Calculated properties

crystal & system & method & remark & result \\
\hline
pristine Ni(111) & ordered monolayer of the sulfonic acid C8H18O3S (R-SO3H → RSO3* + ½ H2, R = octyl), 3.21 molecules per nm², 1 per cell & BEEF-vdW on rev-vdW-DF2 geometries & not checked against measurements & reaction energy per molecule relative to the uncoated surface and gas-phase molecules (negative = favorable) -1.16 eV; φ (uncoated substrate) 5.27 eV \\
bare Nb(110) & ordered monolayer of the carboxylic acid C11H5F17O2 (R-COOH → RCOO* + ½ H2, R = 1H,1H,2H,2H-perfluorodecyl), 3.26 molecules per nm², 1 per cell & optB88-vdW on rev-vdW-DF2 geometries & not checked against measurements; a carboxylate has bent over, and binds through its carbon too & reaction energy per molecule relative to the uncoated surface and gas-phase molecules (negative = favorable) -4.52 eV \\
adsorbate-free RuAl(110) & ordered monolayer of the carboxylic acid C7HF5O2 (R-COOH → RCOO* + ½ H2, R = pentafluorophenyl), 3.19 molecules per nm², 2 per cell & rev-vdW-DF2 & not checked against measurements; r2SCAN+rVV10's magnetism here may be an artefact & reaction energy per molecule relative to the uncoated surface and gas-phase molecules (negative = favorable) -1.76 eV; areal reaction energy ΔE/A (uncoated surface and gas as reference, ΔE < 0 favorable) -5.6 eV/nm²; φ (uncoated substrate) 4.94 eV \\
unpassivated (110) face of rutile-structured GeO$_{2}$ & ordered monolayer of the thiol C8H18S (R-SH → RS* + H*, R = octyl, H* on a surface anion), 3.74 molecules per nm², 2 per cell & optB88-vdW on rev-vdW-DF2 geometries & not checked against measurements; sensitive to the slab's thickness & reaction energy per molecule relative to the uncoated surface and gas-phase molecules (negative = favorable) -2.12 eV \\
pristine Rh(111) & ordered monolayer of the phosphonic acid C4H11O3P (R-PO(OH)2 → RPO3H* + ½ H2, R = butyl), 3.22 molecules per nm², 1 per cell & r2SCAN+rVV10 on rev-vdW-DF2 geometries & not checked against measurements & reaction energy per molecule relative to the uncoated surface and gas-phase molecules (negative = favorable) -2.05 eV; φ (uncoated substrate) 5.25 eV \\
bare rutile TiO2(110) & ordered monolayer of the carboxylic acid C12H24O3 (R-COOH → RCOO* + H*, R = 11-hydroxyundecyl, H* on a surface anion), 3.49 molecules per nm², 2 per cell & r2SCAN+rVV10 on rev-vdW-DF2 geometries & not checked against measurements; sensitive to the slab's thickness & reaction energy per molecule relative to the uncoated surface and gas-phase molecules (negative = favorable) -2.75 eV \\
pristine Pt(111) & ordered monolayer of the carboxylic acid C12H24O3 (R-COOH → RCOO* + ½ H2, R = 11-hydroxyundecyl), 5 molecules per nm², 1 per cell & optB88-vdW on rev-vdW-DF2 geometries & not checked against measurements & reaction energy per molecule relative to the uncoated surface and gas-phase molecules (negative = favorable) -1.62 eV \\
adsorbate-free ZrN(100) & ordered monolayer of the amine C8H19N (R-NH2 → RNH2*, R = octyl), 3.82 molecules per nm², 2 per cell & BEEF-vdW on rev-vdW-DF2 geometries & not checked against measurements & reaction energy per molecule relative to the uncoated surface and gas-phase molecules (negative = favorable) -1.14 eV; φ (uncoated substrate) 2.70 eV \\
adsorbate-free NiAl(110) & ordered monolayer of the carboxylic acid C13H23F3O2 (R-COOH → RCOO* + ½ H2, R = 12,12,12-trifluorododecyl), 4.33 molecules per nm², 1 per cell & r2SCAN+rVV10 on rev-vdW-DF2 geometries & not checked against measurements & reaction energy per molecule relative to the uncoated surface and gas-phase molecules (negative = favorable) -2.52 eV; φ (uncoated substrate) 4.90 eV \\
clean hexagonal La$_{2}$O$_{3}$(0001) & ordered monolayer of C6H6O (R-OH → RO* + H*, R = phenyl, H* on a surface anion), 4.99 molecules per nm², 2 per cell & BEEF-vdW on rev-vdW-DF2 geometries & not checked against measurements; includes a rearrangement of the surface & reaction energy per molecule relative to the uncoated surface and gas-phase molecules (negative = favorable) -1.12 eV \\
pristine Re(0001) & ordered monolayer of the thiol C18H38S (R-SH → RS* + ½ H2, R = octadecyl), 5.08 molecules per nm², 1 per cell & r2SCAN+rVV10 on rev-vdW-DF2 geometries & not checked against measurements & reaction energy per molecule relative to the uncoated surface and gas-phase molecules (negative = favorable) -3.40 eV; φ (uncoated substrate) 5.16 eV \\
bare MgO(100) & ordered monolayer of the sulfonic acid C12H26O3S (R-SO3H → RSO3* + H*, R = dodecyl, H* on a surface anion), 3.25 molecules per nm², 2 per cell & BEEF-vdW on rev-vdW-DF2 geometries & not checked against measurements & reaction energy per molecule relative to the uncoated surface and gas-phase molecules (negative = favorable) -2.55 eV \\
pristine Au(111) & ordered monolayer of the phosphonic acid C6H6F9O3P (R-PO(OH)2 → RPO3H* + ½ H2, R = 1H,1H,2H,2H-perfluorohexyl), 3.43 molecules per nm², 1 per cell & BEEF-vdW on rev-vdW-DF2 geometries & not checked against measurements; without the herringbone reconstruction & reaction energy per molecule relative to the uncoated surface and gas-phase molecules (negative = favorable) -0.46 eV; φ (uncoated substrate) 5.35 eV \\
pristine Al(111) & ordered monolayer of the phosphonic acid C6H7O3P (R-PO(OH)2 → RPO3* + H2, R = phenyl), 3.63 molecules per nm², 1 per cell & BEEF-vdW on rev-vdW-DF2 geometries & not checked against measurements; a thicker slab binds a little more weakly & reaction energy per molecule relative to the uncoated surface and gas-phase molecules (negative = favorable) -3.34 eV \\
pristine Ta(110) & ordered monolayer of the alkyne C6H10 (R-C≡CH → RCC* + ½ H2, R = butyl), 4.35 molecules per nm², 1 per cell & optB88-vdW on rev-vdW-DF2 geometries & not checked against measurements & reaction energy per molecule relative to the uncoated surface and gas-phase molecules (negative = favorable) -4.19 eV \\
bare wurtzite ZnO(10-10) & ordered monolayer of the carboxylic acid C9H18O2 (R-COOH → RCOO* + H*, R = octyl, H* on a surface anion), 4.47 molecules per nm², 3 per cell & optB88-vdW on rev-vdW-DF2 geometries & not checked against measurements & reaction energy per molecule relative to the uncoated surface and gas-phase molecules (negative = favorable) -2.93 eV \\
unmodified ZrO$_{2}$($\bar{1}$11) in the monoclinic phase & ordered monolayer of the carboxylic acid C7H5F9O2 (R-COOH → RCOO* + H*, R = 1H,1H,2H,2H-perfluorohexyl, H* on a surface anion), 3.38 molecules per nm², 3 per cell & optB88-vdW on rev-vdW-DF2 geometries & not checked against measurements & reaction energy per molecule relative to the uncoated surface and gas-phase molecules (negative = favorable) -2.89 eV \\
adsorbate-free AlN(10$\bar{1}$0) & ordered monolayer of the alcohol C12H26O (R-OH → RO* + H*, R = dodecyl, H* on a surface anion), 4.32 molecules per nm², 2 per cell & r2SCAN+rVV10 on rev-vdW-DF2 geometries & not checked against measurements & reaction energy per molecule relative to the uncoated surface and gas-phase molecules (negative = favorable) -4.27 eV \\
pristine Ir(111) & ordered monolayer of the thiol C6HF5S (R-SH → RS* + ½ H2, R = pentafluorophenyl), 3.93 molecules per nm², 2 per cell & BEEF-vdW on rev-vdW-DF2 geometries & not checked against measurements; a thicker slab probably binds a little more strongly & reaction energy per molecule relative to the uncoated surface and gas-phase molecules (negative = favorable) -1.29 eV \\
tetragonal W$_{2}$N of β-Mo$_{2}$N type, bare (001) surface & ordered monolayer of the phosphonic acid C4H11O3P (R-PO(OH)2 → RPO3H* + ½ H2, R = butyl), 3.64 molecules per nm², 2 per cell & rev-vdW-DF2 & not checked against measurements; the uncoated surface has a lower, rebuilt form & reaction energy per molecule relative to the uncoated surface and gas-phase molecules (negative = favorable) -3.77 eV; areal reaction energy ΔE/A (uncoated surface and gas as reference, ΔE < 0 favorable) -13.7 eV/nm² \\
Si(111), with one OH on each top Si atom & ordered monolayer of the aminosilane C14H16F17NSi (O-H* + R-SiMe2(NMe2) → O-SiMe2R* + HNMe2, R = 1H,1H,2H,2H-perfluorodecyl), 2.61 molecules per nm², 1 per cell & r2SCAN+rVV10 on rev-vdW-DF2 geometries & not checked against measurements & reaction energy per molecule relative to the uncoated surface and gas-phase molecules (negative = favorable) -1.49 eV \\
adsorbate-free RuO$_{2}$(110) & ordered monolayer of the amine C18H39N (R-NH2 → RNH2*, R = octadecyl), 2.55 molecules per nm², 1 per cell & optB88-vdW on rev-vdW-DF2 geometries & not checked against measurements; r2SCAN+rVV10's magnetism here may be an artefact; without spin, though the layer may be magnetic & reaction energy per molecule relative to the uncoated surface and gas-phase molecules (negative = favorable) -4.23 eV \\
pristine Ag(111) & ordered monolayer of the phosphonic acid C10H6F17O3P (R-PO(OH)2 → RPO3* + H2, R = 1H,1H,2H,2H-perfluorodecyl), 3.47 molecules per nm², 1 per cell & optB88-vdW on rev-vdW-DF2 geometries & not checked against measurements & reaction energy per molecule relative to the uncoated surface and gas-phase molecules (negative = favorable) -1.22 eV \\
bare tetragonal SrTiO3(001), TiO2-ended & ordered monolayer of the thiol C10H5F17S (R-SH → RS* + H*, R = 1H,1H,2H,2H-perfluorodecyl, H* on a surface anion), 3.3 molecules per nm², 1 per cell & optB88-vdW on rev-vdW-DF2 geometries & not checked against measurements & reaction energy per molecule relative to the uncoated surface and gas-phase molecules (negative = favorable) -2.25 eV \\
unpassivated (110) face of rutile-structured SnO$_{2}$ & ordered monolayer of the phosphonic acid C6H6F9O3P (R-PO(OH)2 → RPO3H* + H*, R = 1H,1H,2H,2H-perfluorohexyl, H* on a surface anion), 3.11 molecules per nm², 2 per cell & r2SCAN+rVV10 on rev-vdW-DF2 geometries & not checked against measurements; sensitive to the slab's thickness; a proton has passed between the heads, so the equation gives their average form & reaction energy per molecule relative to the uncoated surface and gas-phase molecules (negative = favorable) -4.17 eV \\
bare Mo(110) & ordered monolayer of the thiol C7H8S (R-SH → RS* + ½ H2, R = benzyl), 4.09 molecules per nm², 2 per cell & optB88-vdW on rev-vdW-DF2 geometries & not checked against measurements & reaction energy per molecule relative to the uncoated surface and gas-phase molecules (negative = favorable) -2.98 eV \\
pristine Cu(100) & ordered monolayer of the phosphonic acid C11H23O3P (R-PO(OH)2 → RPO3H* + ½ H2, R = undec-10-enyl), 4.51 molecules per nm², 2 per cell & rev-vdW-DF2 & not checked against measurements & reaction energy per molecule relative to the uncoated surface and gas-phase molecules (negative = favorable) -2.53 eV; areal reaction energy ΔE/A (uncoated surface and gas as reference, ΔE < 0 favorable) -11.4 eV/nm²; φ (uncoated substrate) 4.81 eV \\
clean θ-TaN(0001) slab terminated in Ta & ordered monolayer of the amine C8H19N (R-NH2 → RNH2*, R = octyl), 3.84 molecules per nm², 2 per cell & rev-vdW-DF2 & not checked against measurements; the uncoated surface has a lower, rebuilt form & reaction energy per molecule relative to the uncoated surface and gas-phase molecules (negative = favorable) -1.75 eV; areal reaction energy ΔE/A (uncoated surface and gas as reference, ΔE < 0 favorable) -6.7 eV/nm² \\
clean α-Al$_{2}$O$_{3}$(1$\bar{1}$02) surface & ordered monolayer of the alcohol C10H5F17O (R-OH → RO* + H*, R = 1H,1H,2H,2H-perfluorodecyl, H* on a surface anion), 2.05 molecules per nm², 1 per cell & r2SCAN+rVV10 on rev-vdW-DF2 geometries & not checked against measurements & reaction energy per molecule relative to the uncoated surface and gas-phase molecules (negative = favorable) -3.01 eV \\
bare Co(0001) & ordered monolayer of the phosphonic acid C10H6F17O3P (R-PO(OH)2 → RPO3* + H2, R = 1H,1H,2H,2H-perfluorodecyl), 3.81 molecules per nm², 2 per cell & r2SCAN+rVV10 on rev-vdW-DF2 geometries & not checked against measurements & reaction energy per molecule relative to the uncoated surface and gas-phase molecules (negative = favorable) -2.43 eV; φ (uncoated substrate) 5.12 eV \\
uncoated beta-Mo$_{2}$N(001) & ordered monolayer of the carboxylic acid C13H26O2 (R-COOH → RCOO* + ½ H2, R = dodecyl), 5.54 molecules per nm², 1 per cell & r2SCAN+rVV10 on rev-vdW-DF2 geometries & not checked against measurements; r2SCAN+rVV10's magnetism here may be an artefact; the uncoated surface has a lower, rebuilt form & reaction energy per molecule relative to the uncoated surface and gas-phase molecules (negative = favorable) -3.56 eV \\
pristine Ti(0001) & ordered monolayer of the amine C18H39N (R-NH2 → RNH2*, R = octadecyl), 5.39 molecules per nm², 2 per cell & r2SCAN+rVV10 on rev-vdW-DF2 geometries & not checked against measurements; r2SCAN+rVV10's magnetism here may be an artefact; without spin, though the layer may be magnetic & reaction energy per molecule relative to the uncoated surface and gas-phase molecules (negative = favorable) -2.56 eV \\